DFT results

Rb2Mg2AsP in P4mm | r2SCAN+rVV10 | mass density: 3.31 g/cm^3 | E$_{compound}$ − E$_{competing}$ phases: 2 meV atom⁻¹ | crystal binding energy relative to isolated atoms: 2.80 eV/atom